Simulation summary

Within r2SCAN+rVV10 shifted to the HSE06 gap, BiEuCs (P4/nmm) is found to have a n(E ⊥ c) at 589 nm of 2.60 and a refractive index at 589 nm for light polarized along c of 2.67. CaLaTi2O6 (P2) was studied in r2SCAN+U shifted to the HSE06 gap, where its refractive index at 589 nm for light polarized along b equals 1.30, its refractive index along the a axis at 589 nm equals 1.29 and its refractive index at 589 nm for light polarized along c equals 2.13. Within r2SCAN shifted to the HSE06 gap, K5O2Cl (I4/mcm) is found to have a n(E ⊥ c) at 589 nm of 1.76 and a refractive index at 589 nm for light polarized along c of 1.84. PuScCsBr6 (C2) was studied in r2SCAN+rVV10 shifted to the HSE06 gap, where its refractive index along the a axis at 589 nm equals 1.59, its refractive index at 589 nm for light polarized along b equals 1.79 and its refractive index at 589 nm for light polarized along c equals 1.84. Within r2SCAN+rVV10 shifted to the HSE06 gap, Sn2ZnPbCl8 (P-1) is found to have an index of refraction at 42° to the b-axis for a wavelength of 589 nm of 2.17, a refractive index at 589 nm in a direction 40° from the a axis of 2.20 and an index of refraction at 589 nm for light polarized 28° from the c-axis of 2.32. Within r2SCAN shifted to the HSE06 gap + spin-orbit coupling, PbRb6Cl8 (R-3) is found to have a n(E ⊥ c) at 589 nm of 1.71 and a refractive index at 589 nm for light polarized along c of 1.70. RaNa3As2 (Immm) was studied in r2SCAN+rVV10 shifted to the HSE06 gap, where its refractive index along the a axis at 589 nm equals 3.46, its refractive index at 589 nm for light polarized along b equals 3.59 and its refractive index at 589 nm for light polarized along c equals 2.97. Within r2SCAN shifted to the HSE06 gap, Sc4YLa3O12 (Pm) is found to have a refractive index at 589 nm for light polarized along b of 2.04, an index of refraction at 589 nm for light polarized 17° from the c-axis of 2.07 and a refractive index at 589 nm in a direction 17° from the a axis of 2.08. Within r2SCAN shifted to the HSE06 gap, CrSrAtO6 (P312) is found to have a n(E ⊥ c) at 589 nm of 1.03 and a refractive index at 589 nm for light polarized along c of 2.02. MnFr2Se2 (Ibam) was studied in r2SCAN+rVV10 shifted to the HSE06 gap, where its refractive index along the a axis at 589 nm equals 2.18, its refractive index at 589 nm for light polarized along b equals 2.18 and its refractive index at 589 nm for light polarized along c equals 2.31. Within r2SCAN shifted to the HSE06 gap, PdFr2F4 (P4/mmm) is found to have a n(E ⊥ c) at 589 nm of 1.58 and a refractive index at 589 nm for light polarized along c of 1.55. Within r2SCAN shifted to the HSE06 gap, W3SnRb2O12 (C2) is found to have a refractive index at 589 nm for light polarized along b of 2.00, an index of refraction at 589 nm for light polarized 52° from the c-axis of 2.05 and a refractive index at 589 nm in a direction 18° from the a axis of 2.07. Within r2SCAN+U shifted to the HSE06 gap, W2CrLi4SbO12 (P1) is found to have a refractive index at 589 nm in a direction 18° from the a axis of 2.25, an index of refraction at 589 nm for light polarized 41° from the c-axis of 2.25 and an index of refraction at 33° to the b-axis for a wavelength of 589 nm of 2.31. orthorhombic strontium orthosilicate was studied in r2SCAN shifted to the HSE06 gap, where its refractive index along the a axis at 589 nm equals 1.77, its refractive index at 589 nm for light polarized along b equals 1.74 and its refractive index at 589 nm for light polarized along c equals 1.74. Experimentally, it has a refractive index of 1.756 (orthorhombic, at 589 nm, greatest principal value) and a refractive index of 1.732 (orthorhombic, at 589 nm, middle principal value). Within r2SCAN shifted to the HSE06 gap, FeSi4As4 (P1) is found to have an index of refraction at 589 nm for light polarized 30° from the c-axis of 4.49, an index of refraction at 32° to the b-axis for a wavelength of 589 nm of 4.59 and a refractive index at 589 nm in a direction 43° from the a axis of 4.93. Within r2SCAN+rVV10 shifted to the HSE06 gap, MgAgKCl4 (P21/m) is found to have a refractive index at 589 nm for light polarized along b of 1.70, a refractive index at 589 nm in a direction 51° from the a axis of 1.71 and an index of refraction at 589 nm for light polarized 36° from the c-axis of 1.74. MoBiYO6 (P-31c) was studied in r2SCAN shifted to the HSE06 gap, where its n(E ⊥ c) at 589 nm equals 2.75 and its refractive index at 589 nm for light polarized along c equals 2.71. Within r2SCAN shifted to the HSE06 gap + spin-orbit coupling, C8H22I6N2Pb (P21/c) is found to have a refractive index at 589 nm for light polarized along b of 2.15, an index of refraction at 589 nm for light polarized 30° from the c-axis of 2.18 and a refractive index at 589 nm in a direction 32° from the a axis of 2.24. CoAgCaF6 (Cc) was studied in r2SCAN+U shifted to the HSE06 gap, where its refractive index at 589 nm in a direction 32° from the a axis equals 2.06, its index of refraction at 589 nm for light polarized 32° from the c-axis equals 2.23 and its refractive index at 589 nm for light polarized along b equals 2.39. Zn2O10Se2 (P21/c) was studied in r2SCAN shifted to the HSE06 gap, where its principal refractive index at 589 nm (axis nearly normal to the ab plane) equals 1.65, its refractive index at 589 nm in a direction 9° from the a axis equals 1.66 and its refractive index at 589 nm for light polarized along b equals 1.72. Within r2SCAN shifted to the HSE06 gap, MgAs4 (P41212) is found to have a n(E ⊥ c) at 589 nm of 4.06 and a refractive index at 589 nm for light polarized along c of 3.95. Rb3Hg2Cl2F5 (I4/mmm) was studied in r2SCAN shifted to the HSE06 gap, where its n(E ⊥ c) at 589 nm equals 1.66 and its refractive index at 589 nm for light polarized along c equals 1.74. AlCuGe2S6 (C2/c) was studied in r2SCAN shifted to the HSE06 gap, where its refractive index at 589 nm for light polarized along c equals 2.65, its refractive index at 589 nm for light polarized along b equals 2.66 and its refractive index at 589 nm normal to the bc plane equals 2.70. Within r2SCAN shifted to the HSE06 gap, KCuC2O6 (R-3) is found to have a n(E ⊥ c) at 589 nm of 4.78 and a refractive index at 589 nm for light polarized along c of 2.63.